Simulation summary

rev-vdW-DF2 predicts that a neutral tungsten vacancy (V_{W}) in NbWTe4 (space group P-6m2, no. 187) (24 atoms per supercell) has an electronic DOS in a window of about ±0.4 eV centered on the Fermi energy of 0.730 states/eV per atom.
r²SCAN predicts that Sn2SiGe3 (space group P3m1, no. 156) has an electronic DOS in a window of about ±0.4 eV centered on the Fermi energy of 0.050 states/eV per atom.